Computed values

Within DD-PBE0 on HSE06 geometries, the vacancy-zirconium pair (V_{Si}–Zr_{Si}) in low quartz (silica) (charge -1, spin 1/2, about C1 symmetry, nucleus: Si with 4 O at 1.61 Å, 3.26 Å from the atom with the most spin) is found to have a ∫(ρ↑ − ρ↓) dV over the atom's Voronoi cell of 0.000 electrons. Within B2GP-PLYP-D3(BJ)//ωB97X-D3(BJ), the gas-phase ion-pair formation e⁻ + Ir(acac) → Ir⁺ + acac⁻ + e⁻ (acac: acetylacetonato) (remark: not checked against measurements; includes a large, rough spin-orbit shift; a ground state's spin is unsure) is found to have a thermochemical onset at 0 K of 9.37 eV. NH3 adsorbed on the bare (10-10) facet of Ru (coverage 1.09 × 10¹⁴ cm⁻², molecular state) was studied in r2SCAN+rVV10 (remark: this method missed its lab check), where its E_ads (negative for stable adsorption) equals -1.40 eV. Within r2SCAN-D4//ωB97X-D3(BJ), gaseous nPrCHO (name: butanal) is found to have an adiabatic ionization energy of 9.32 eV. BuSH adsorbed on bare RuAl(110) (coverage 1.00 per nm², intact) was studied in r2SCAN+rVV10 (remark: at best metastable, as a reacted form is lower in r2SCAN+rVV10), where its Q_Bader(adsorbate), net equals -0.10 e and its change in work function on adsorption (ΔΦ) equals -1.16 eV. N on O's site next to interstitial H in HfSiO4 (I41/amd) (charge +2, C1 symmetry, atom: the defect's H, with 1 N as neighbours) was studied in DFT (r2SCAN), where its H···A distance (A = nearest acceptor faced by N–H, here O) equals 1.97 Å, its N···O separation in the N–H···O contact with the nearest acceptor that the bond faces equals 2.77 Å and its ∠N–H···O (nearest acceptor faced by N–H) equals 133 °. a Se vacancy with added H near the interface of amorphous HfO2 on monolayer WSe2 (1.6 Å into the monolayer WSe2 from interface 1) was studied in r2SCAN+rVV10 (remark: one site in one model; the passivant doesn't stay bonded at the defect; its depth differs with its charge; not checked against measurements), where its binding energy (positive if bound) relative to interstitial H 0.3 Å into the monolayer WSe2 (Fermi level at the VBM of monolayer WSe2) equals -0.43 eV. Within RPBE//r2SCAN+rVV10, the removal of one surface atom as SiCl3(g) on Si(111), each top Si atom capped by one H, after adsorption of 5.2 HCl nm⁻² (cell area 1.15 nm²) (remark: not checked against measurements; a rebuilt layer, which a real surface needn't reach; an upper bound) is found to have a lowest-energy removal cost among the sites examined, any ligands taken off the surface of 2.57 eV. nitrogen atom bound to the bare copper(100) surface (coverage of 0.99 nm⁻²) was studied in r2SCAN+rVV10, where its substrate deformation energy E_def,sub equals 0.13 eV, its E_int between the deformed adsorbate and surface equals -4.76 eV, its dispersion component of the adsorption energy from the nonlocal correlation functional equals -0.13 eV, its ΔZPE_ads equals 0.09 eV and its highest-frequency harmonic mode of the adsorbate equals 585 cm^-1. the combined attack of H3PO4(aq) and H3O⁺(aq) that cleaves the Si–N bond in silicon nitride modeled as the cluster SiF3-N(SiH3)2 (extra explicit H2O: 3, etchant: 1 mol/L, preassociated, mechanism: associative) was studied in ωB97M-V/SMD//B3LYP-D4 (remark: this method missed its lab check), where its E_elec(RC) rel. to isolated reactants equals -33.5 kJ/mol, its electronic energy of the first transition state (Si-O bond formation) relative to the separated reactants equals -33.6 kJ/mol, its ΔEel (separated reactants → INT1 adduct) equals -49.5 kJ/mol, its electronic energy of TS2 (H transfer) relative to the separated reactants equals -20.9 kJ/mol, its INT2 (adduct) electronic energy relative to infinitely separated reactants equals -52.0 kJ/mol and its relative electronic energy of TS3 (Si-N scission, separated reactants set to zero) equals -28.7 kJ/mol. C on O's site next to Si on Hf's site in monoclinic HfO2 (P21/c) (charge +4, at a 3-fold site of O, C1 symmetry, local vibrational mode: the 3rd highest of 3) was studied in DFT (r2SCAN) (remark: its lab check passed, but had no case like this; may lie within the host's longitudinal optical band), where its mode frequency (harmonic) equals 865 cm^-1, its harmonic frequency with ¹³C substituted for ¹²C at the defect C atom equals 860 cm^-1 and its ω_harm (defect ²⁸Si → ³⁰Si) equals 860 cm^-1. Within rev-vdW-DF2, Hf(HN(CH3)2)Cp(NH) adsorbed on Hf/N-terminated HfN(100) (remark: the program warned about an electronic state) is found to have a shortest Hf-N distance (adsorbate Hf, surface N) of 2.25 Å, a shortest Hf(adsorbate)–Hf(surface) bond length of 3.10 Å, a shortest C-Hf distance (adsorbate C, surface Hf) of 2.77 Å, a shortest N-Hf distance (adsorbate N, surface Hf) of 2.11 Å, a longest Hf-N bond length in the adsorbate of 2.38 Å and a d(C–N) in the adsorbate of 1.48 Å. Within LAK on r2SCAN geometries, an In atom (neighbours O at 2.03, 2.12, 2.14, 2.16, 2.26 and 2.59 Å; nearest metal Ga at 3.24 Å; 2.59 Å from the defect) at interstitial H (charge +1; as a hydroxyl; nearest metals In at 2.5 Å, Ga at 2.5 Å, In at 2.6 Å, Ga at 3.0 Å and Ga at 3.0 Å) in amorphous multicomponent oxide with In, Ga and Zn cations in a mole ratio of 1:2:1 (remark: such values missed their lab check, which had only other elements; a learned potential made the glass; includes a lasting rearrangement of the glass) is found to have a quadrupole coupling constant C_Q of ¹¹⁵In of -273 MHz and a η (EFG) of 0.55. Within PBE0-D3(BJ)//ωB97X-D3(BJ), the gas-phase dissociative electron attachment e⁻ + AlMe2(acac) → AlMe(acac)⁻ + CH3 (acac: acetylacetonato) (remark: not checked against measurements; a ground state's spin is unsure) is found to have a thermochemical onset at 0 K of 2.78 eV. the gas-phase reaction WCl5 → WCl4 + Cl was studied in CCSD(T)//PBE0-D3(BJ) (remark: spin-orbit coupling is treated only roughly), where its ΔrH(298 K) equals 259.5 kJ/mol. Within ωB97M-V//PBE0-D3(BJ), the gas-phase reaction BMe2(OMe) → BHMe2 + HCHO (remark: not checked against measurements) is found to have an enthalpy of activation at 298 K (one step) of 248.0 kJ/mol, a single-step barrier height in Gibbs free energy at 298 K and 1 bar of 250 kJ/mol, a single-step barrier height in Gibbs free energy at 500 K and 1 bar of 250 kJ/mol and a single-step barrier height in Gibbs free energy at 700 K and 1 bar of 251 kJ/mol. Within r2SCAN ΔSCF, Ge on Si's site next to a vacancy of N in β-Si3N4 (P63/m) (charge -3, on the N site with 3 Si at 1.73 to 1.74 Å, atom: N with 2 Si at 1.66 Å and 1 Ge at 2.24 Å, 1.9 Å from the defect) (remark: such values missed their lab check) is found to have a N 1s XPS chemical shift vs. the equivalent site in the defect-free crystal of -3.35 eV, a N 1s core-level shift with respect to the site-averaged pristine bulk value of -3.25 eV, a N 1s initial-state CLS vs. the equivalent site in defect-free bulk of -2.84 eV and a final-state contribution to the N 1s core-level shift relative to the same site in the perfect crystal of -0.51 eV. Within hybrid DFT (HSE06), Au_{i} diffusion in 2H-aluminum nitride (path: the lowest for long-range travel within one plane, charge -1) (remark: not checked against measurements) is found to have a migration barrier of 0.48 eV. a 5-atom Rh cluster on monolayer WS2 (lowest form found, unreacted with the surface) was studied in rev-vdW-DF2 (remark: the same calculation in r2SCAN+rVV10 missed its lab check), where its Eb/n relative to isolated adatoms (positive = attractive) equals 0.94 eV, its ΔE for detaching one adatom to infinite separation on the surface equals 1.52 eV, its per-atom energy with the bulk metal as zero equals 2.18 eV, its cohesive energy per atom of the adsorbed cluster, including its bonding to the surface, vs. free atoms (positive = bound) equals 3.93 eV and its E_3 + E_2 − EN (adsorbed clusters, N the total number of atoms) equals 2.25 eV. F_{i} diffusion in orthorhombic nickel monosilicide (Pnma, no. 62) (the diffusing fluorine pushes a host silicon atom off its site and takes its place along the way) was studied in PBEsol on rescaled r2SCAN geometries (remark: not checked against measurements), where its classical energy barrier to three-dimensional migration (no ZPE) equals 0.65 eV and its migration energy Em for three-dimensional diffusion including r2SCAN ZPE equals 0.62 eV. an adlayer of SiF on Si-terminated ZrSi2(021) (axes c < a < b) (0.92 nm² cell) was studied in RPBE//rev-vdW-DF2 (remark: not checked against measurements), where its adsorbate formation energy, averaged over all adsorbates at 1.1/nm², with respect to HF(g), SiH4(g) and H2(g) equals -1.58 eV, its adsorbate formation energy, averaged over all adsorbates at 4.4/nm², with respect to HF(g), SiH4(g) and H2(g) equals -1.10 eV, its adsorbate formation energy, averaged over all adsorbates at 6.6/nm², with respect to HF(g), SiH4(g) and H2(g) equals -0.98 eV, its adsorbate formation energy, averaged over all adsorbates at 8.7/nm², with respect to HF(g), SiH4(g) and H2(g) equals -0.89 eV, its adsorbate formation energy, averaged over all adsorbates at 10.9/nm², with respect to HF(g), SiH4(g) and H2(g) equals -0.79 eV and its adsorbate formation energy, averaged over all adsorbates at 14.2/nm², with respect to HF(g), SiH4(g) and H2(g) equals -0.46 eV. Within optB88-vdW//PBE0-D3(BJ), the gas-phase reaction Zn(iPr-amd)(C2H5) → Zn(iPr-amd) + C2H5 (iPr-amd: N,N'-diisopropylacetamidinate) (remark: not checked against measurements) is found to have a ΔrH(298 K) of 267.7 kJ/mol. Within LAK on r2SCAN geometries, an O atom (bonded to 2 Ga and 1 Zn; 3.53 Å from the defect) at interstitial H (charge +1; as a hydroxyl; nearest metals Ga at 2.4 Å, Zn at 2.5 Å, Zn at 2.6 Å, Ga at 2.8 Å and Zn at 3.1 Å) in Ga-Zn-O in the amorphous phase (Ga:Zn at. ratio 1:2) (remark: such values missed their lab check; a learned potential made the glass) is found to have a C_Q(¹⁷O) of 5.40 MHz. gaseous Al(CH3CH(CH2)CH3)2I (10 Pa diluted in 100 Pa N2) was studied in unimolecular rate theory on CCSD(T)//PBE0-D3(BJ) (remark: the same calculation in ωB97M-V missed its lab check on main-group rates), where its decadic logarithm of the overall unimolecular decomposition rate by single-step reactions, in s⁻¹, at 100 °C equals -3.4, its decadic logarithm of the overall unimolecular decomposition rate by single-step reactions, in s⁻¹, at 200 °C equals 0.1, its decadic logarithm of the overall unimolecular decomposition rate by single-step reactions, in s⁻¹, at 300 °C equals 2.4, its decadic logarithm of the overall unimolecular decomposition rate by single-step reactions, in s⁻¹, at 400 °C equals 4.0 and its T(k_tot = 0.01 s⁻¹) for one-step unimolecular decomposition equals 135 °C. MoO2Br adsorbed on Mo(110) was studied in rev-vdW-DF2 (remark: some starts fell apart, so it may be short-lived), where its ΔE_ZPE upon adsorption equals 0.01 eV, its adsorbate net charge from Bader charge analysis equals -1.94 e, its ΔΦ (after minus before adsorption) at one adsorbate per 1.12 nm² equals -0.29 eV and its harmonic ν_max of the adsorbate equals 435 cm^-1. The removal of one surface atom as H2O(g) on initially bare α-Al2O3(0001), after adsorbing 10.2 HCl per nm² (1.37 nm² cell) was studied in RPBE//r2SCAN+rVV10 (remark: not checked against measurements; a rebuilt layer, which a real surface needn't reach; an upper bound), where its lowest-energy removal cost among the sites examined, any ligands taken off the surface equals 1.03 eV. The reaction Si-C + CH3OH → Si-OCH3 + H-C of one molecule with one Si-C bond in amorphous SiCN:H dielectric whose H atomic fraction is 39% (represented by Si36N22C28H54) (pre-reactive complex, single site picked for low TS energy, d(Si–C) = 1.92 Å, attacked Si coordination 2 N + 2 C, leaving C coordination 1 H + 3 Si, angles to the bond at C = 93°, 102°, 146°) was studied in r2SCAN+rVV10 (remark: the glass is a bond-switching model), where its attacked-Si Bader charge equals 2.87 e, its net Bader charge on the departing C equals -2.09 e, its AIM charge on the oxygen atom from the reactant molecule equals -1.17 e and its net Bader charge on the transferring H equals 0.60 e. Within PBEsol ΔSCF on HSE06 geometries, an N atom (bonded to 3 Si at 1.73 to 1.88 Å; 1.9 Å from the defect's centre; 0.9 Å into the 4H-SiC from the interface) at a Si dangling bond (backed by two C and one N) (charge -1; 0.4 Å into the 4H-SiC from the interface) in a stack of SiO2 (nitrided) on SiC (4H polytype, (11-20) plane) (remark: atoms' shifts narrowly missed their lab check; one small model of the interface) is found to have a N 1s BE (vs. 4H-SiC VBM, calibrated to one measured line) of 395.66 eV. the gas-phase ion-pair formation e⁻ + CoBr(CO)3 → CoBr(CO)2⁻ + CO⁺ + e⁻ was studied in r2SCAN-D4//ωB97X-D3(BJ) (remark: not checked against measurements; a ground state's spin is unsure), where its thermochemical onset at 0 K equals 12.84 eV. Nb4Cl16F4(s) (molecular solid crystallizing in P-1, primitive cell containing 1 formula unit) was studied in r2SCAN+rVV10//rev-vdW-DF2 (remark: the same calculation in rev-vdW-DF2 missed its lab check on differences between like compounds; melting and decomposition are ignored), where its log₁₀[p_vap(25 °C)/Pa] equals -1.8, its log₁₀[p_vap(75 °C)/Pa] equals 0.6, its log₁₀[p_vap(125 °C)/Pa] equals 2.4 and its equilibrium sublimation temperature at p = 1 Torr equals 391 K. C on O's site near the interface of amorphous SiO2 on amorphous InGaZnO4 (model 2) (2.0 Å into the amorphous InGaZnO4 from interface 1) was studied in hybrid DFT (HSE06) (remark: one site in one model; one charge is only metastable; the glass itself may hold the carrier; includes a wider rearrangement of the stack; an unsure charge correction; this method missed its lab check), where its (+4/+3) charge transition level above the VBM of amorphous InGaZnO4 equals 2.89 eV and its (+4/+1) charge transition level above the VBM of amorphous InGaZnO4 equals 2.63 eV. Within DFT (LDA), the polar Pca2₁ phase of HfO2 with 6.25 cat.% Lu and 6.25 cat.% Nb (zero stress, single Hf28Lu2Nb2O64 SQS, homogeneous polarization switching via the tetragonal phase) (remark: the same calculation in r2SCAN+rVV10 missed its lab check; real films switch at far lower fields) is found to have an intrinsic coercive field from the maximum slope of the switching path, forward of 16.9 MV/cm and an intrinsic coercive field from max. dE/dP along the path, backward switching of 17.6 MV/cm.